amorphous Ga-Zn oxide (Ga:Zn = 1:1), Ga atom (bonded to 4 O; 3.66 Å from the defect) at interstitial H (charge -1; as a hydroxyl; nearest metals Ga at 2.5 Å, Zn at 2.6 Å, Zn at 2.7 Å, Ga at 2.7 Å and Ga at 3.6 Å) by LAK on r2SCAN geometries (remark: such values missed their lab check; a learned potential made the glass; metals trap two of the electrons; includes a lasting rearrangement of the glass) -> nuclear quadrupole coupling constant C_Q of ⁷¹Ga 26.3 MHz
amorphous In-Ga-Zn oxide (In:Ga:Zn = 3:1:1), Ga atom (bonded to 4 O at 1.81 to 1.95 Å), defect-free, quenched sample 6 by LAK on r2SCAN geometries (remark: such values missed their lab check; a learned potential made the glass) -> nuclear quadrupole coupling constant C_Q of ⁷¹Ga 23.2 MHz
a-InGaZnO (In:Ga:Zn = 1:3:6), Ga atom (bonded to 4 O at 1.83 to 1.89 Å) (the 2nd highest in coupling of 3 such), defect-free, melt-quenched sample 5 by LAK on r2SCAN geometries (remark: such values missed their lab check; a learned potential made the glass) -> nuclear quadrupole coupling constant C_Q of ⁷¹Ga 11.8 MHz
amorphous In-Ga oxide (In:Ga = 1:2), Ga atom (bonded to 4 O; 3.95 Å from the defect) at an O vacancy (charge 0; the missing O was bonded to 2 In and 2 Ga; nearest metals Ga at 1.5 Å, In at 1.8 Å, In at 2.2 Å, Ga at 2.5 Å and Ga at 3.7 Å) by LAK on r2SCAN geometries (remark: such values missed their lab check; a learned potential made the glass; the sign means little, as η is near 1) -> nuclear quadrupole coupling constant C_Q of ⁷¹Ga 24.3 MHz
amorphous indium-gallium oxide (1:5 In:Ga), Ga atom (bonded to 4 O at 1.81 to 1.90 Å), defect-free, melt-quenched sample 7 by r2SCAN with semicore states (remark: such values missed their lab check; a learned potential made the glass) -> nuclear quadrupole coupling constant C_Q of ⁷¹Ga 16.5 MHz
amorphous gallium-zinc oxide (2:1 Ga:Zn), Ga atom (bonded to 4 O and 1 H; to 5 O without the defect; 1.77 Å from the defect) at an O vacancy holding two H (charge 0; as two H on metals; the missing O was bonded to 2 Ga and 2 Zn; nearest metals Zn at 1.7 Å, Ga at 2.0 Å, Ga at 2.2 Å, Zn at 2.4 Å and Zn at 3.5 Å) by r2SCAN (remark: such values missed their lab check; a learned potential made the glass) -> nuclear quadrupole coupling constant C_Q of ⁷¹Ga 22.5 MHz, electric field gradient asymmetry parameter 0.64
a-InGaZnO (In:Ga:Zn = 2:3:1), Ga atom (bonded to 4 O; 2.54 Å from the defect) at interstitial H (charge +1; as a hydroxyl; nearest metals Ga at 2.5 Å, In at 2.6 Å, Ga at 2.7 Å, In at 2.9 Å and Ga at 2.9 Å) by r2SCAN (remark: such values missed their lab check; a learned potential made the glass) -> nuclear quadrupole coupling constant C_Q of ⁷¹Ga 16.5 MHz, electric field gradient asymmetry parameter 0.59
amorphous indium-gallium oxide (1:1 In:Ga), Ga atom (bonded to 4 O; 2.42 Å from the defect) at interstitial H (charge +1; as a hydroxyl; nearest metals Ga at 2.4 Å, In at 2.6 Å, In at 2.6 Å, In at 2.7 Å and In at 2.9 Å) by LAK on r2SCAN geometries (remark: such values missed their lab check; a learned potential made the glass) -> nuclear quadrupole coupling constant C_Q of ⁷¹Ga 11.3 MHz
amorphous gallium-zinc oxide (1:2 Ga:Zn), Ga atom (bonded to 4 O at 1.83 to 1.87 Å) (the highest in coupling of 3 such), defect-free, melt-quenched sample 5 by LAK on r2SCAN geometries (remark: such values missed their lab check; a learned potential made the glass) -> nuclear quadrupole coupling constant C_Q of ⁷¹Ga 16.1 MHz
amorphous indium-gallium oxide (3:1 In:Ga), Ga atom (with a share of the trapped electrons; neighbours O at 1.84, 1.85 and 2.01 Å; nearest metal In at 2.68 Å; 1.64 Å from the defect) at an O vacancy (charge 0; the missing O was bonded to 2 In and 1 Ga; nearest metals In at 1.6 Å, Ga at 1.6 Å, In at 2.3 Å, In at 3.2 Å and Ga at 3.5 Å) by r2SCAN (remark: such values missed their lab check; a learned potential made the glass) -> nuclear quadrupole coupling constant C_Q of ⁷¹Ga 28.3 MHz, electric field gradient asymmetry parameter 0.28
amorphous In-Ga-Zn oxide (In:Ga:Zn = 3:2:1), Ga atom (bonded to 5 O; 3.87 Å from the defect) at an O vacancy holding two H (charge 0; as two H on metals; the missing O was bonded to 2 In and 2 Ga; nearest metals Ga at 1.6 Å, Ga at 1.9 Å, In at 2.9 Å, In at 3.4 Å and In at 3.5 Å) by LAK on r2SCAN geometries (remark: such values missed their lab check; a learned potential made the glass; includes a lasting rearrangement of the glass) -> nuclear quadrupole coupling constant C_Q of ⁷¹Ga -17.9 MHz
amorphous Ga2O3, Ga atom (bonded to 6 O; 3.46 Å from the defect) at an O vacancy holding one H (charge +1; as H on metal; the missing O was bonded to 3 Ga; nearest metals Ga at 1.9 Å, Ga at 1.9 Å, Ga at 2.2 Å, Ga at 3.2 Å and Ga at 3.4 Å) by r2SCAN (remark: such values missed their lab check; a learned potential made the glass) -> nuclear quadrupole coupling constant C_Q of ⁷¹Ga -15.8 MHz, electric field gradient asymmetry parameter 0.54
a-InGaZnO (In:Ga:Zn = 4:1:1), Ga atom (bonded to 4 O at 1.79 to 1.96 Å), defect-free, melt-quenched sample 7 by LAK on r2SCAN geometries (remark: such values missed their lab check; a learned potential made the glass) -> nuclear quadrupole coupling constant C_Q of ⁷¹Ga -33.2 MHz
amorphous gallium-zinc oxide (5:1 Ga:Zn), Ga atom (bonded to 4 O; to 5 O without the defect; 3.54 Å from the defect) at interstitial H (charge -1; as H on metal; nearest metals Ga at 1.5 Å, Ga at 2.4 Å, Ga at 2.6 Å, Ga at 3.0 Å and Ga at 3.1 Å) by LAK on r2SCAN geometries (remark: such values missed their lab check; a learned potential made the glass; usually not the lowest form at this charge) -> nuclear quadrupole coupling constant C_Q of ⁷¹Ga -23.6 MHz
amorphous gallium-zinc oxide (1:5 Ga:Zn), Ga atom (bonded to 4 O; 3.99 Å from the defect) at an O vacancy holding one H (charge -1; as H on metal; the missing O was bonded to 1 Ga and 3 Zn; nearest metals Ga at 1.7 Å, Zn at 1.8 Å, Zn at 2.3 Å, Zn at 2.6 Å and Zn at 3.1 Å) by r2SCAN (remark: such values missed their lab check; a learned potential made the glass; it may ionize in a larger cell; metals trap two of the electrons, and in HSE06 such forms are almost never as stable as charge +1) -> nuclear quadrupole coupling constant C_Q of ⁷¹Ga -13.4 MHz, electric field gradient asymmetry parameter 0.45
amorphous In-Ga-Zn oxide (In:Ga:Zn = 1:3:2), Ga atom (bonded to 4 O at 1.82 to 1.86 Å) (the 2nd highest in coupling of 3 such), defect-free, quenched sample 8 by r2SCAN with semicore states (remark: such values missed their lab check; a learned potential made the glass; the sign means little, as η is near 1) -> nuclear quadrupole coupling constant C_Q of ⁷¹Ga 15.0 MHz
a-InGaZnO (In:Ga:Zn = 1:2:1), Ga atom (bonded to 4 O at 1.84 to 1.92 Å), defect-free, melt-quenched sample 8 by LAK on r2SCAN geometries (remark: such values missed their lab check; a learned potential made the glass) -> nuclear quadrupole coupling constant C_Q of ⁷¹Ga 16.8 MHz
low-density amorphous InGaZnO4 (5.53 g/cm³), Ga atom (bonded to 4 O; 3.36 Å from the defect) at an O vacancy (charge 0; the missing O was bonded to 2 In and 2 Ga; nearest metals Ga at 1.8 Å, In at 1.9 Å, Ga at 2.4 Å, In at 2.6 Å and Ga at 3.4 Å) by HSE06 on r2SCAN geometries (remark: such values missed their lab check; a learned potential made the glass) -> nuclear quadrupole coupling constant C_Q of ⁷¹Ga -20.0 MHz
amorphous In-Ga-Zn oxide (In:Ga:Zn = 10:1:1), Ga atom (bonded to 5 O; 2.29 Å from the defect) at interstitial H (charge -1; as H on metal; nearest metals In at 1.8 Å, Ga at 2.3 Å, In at 2.9 Å, In at 2.9 Å and In at 3.7 Å) by HSE06 on r2SCAN geometries (remark: such values missed their lab check; a learned potential made the glass; usually not the lowest form at this charge; the sign means little, as η is near 1) -> nuclear quadrupole coupling constant C_Q of ⁷¹Ga 18.0 MHz
a-InGaZnO (In:Ga:Zn = 2:1:2), Ga atom (bonded to 4 O; 2.35 Å from the defect) at an O vacancy holding two H (charge +2; as one H on metal and a hydroxyl; the missing O was bonded to 1 In, 1 Ga and 1 Zn; nearest metals Ga at 1.7 Å, In at 2.3 Å, Zn at 2.4 Å, In at 3.3 Å and Zn at 3.4 Å) by HSE06 on r2SCAN geometries (remark: such values missed their lab check; a learned potential made the glass) -> nuclear quadrupole coupling constant C_Q of ⁷¹Ga 30.1 MHz
a-InGaZnO (In:Ga:Zn = 1:4:1), Ga atom (bonded to 5 O; to 6 O without the defect; 3.73 Å from the defect) at an O vacancy (charge 0; the missing O was bonded to 3 In and 1 Ga; nearest metals Ga at 1.6 Å, In at 1.8 Å, In at 2.6 Å, In at 2.7 Å and Ga at 3.2 Å) by r2SCAN (remark: such values missed their lab check; a learned potential made the glass) -> nuclear quadrupole coupling constant C_Q of ⁷¹Ga 17.0 MHz, electric field gradient asymmetry parameter 0.56
amorphous In-Ga-Zn oxide (In:Ga:Zn = 1:1:2), Ga atom (bonded to 4 O at 1.82 to 1.90 Å), defect-free, quenched sample 8 by r2SCAN with semicore states (remark: such values missed their lab check; a learned potential made the glass) -> nuclear quadrupole coupling constant C_Q of ⁷¹Ga 11.1 MHz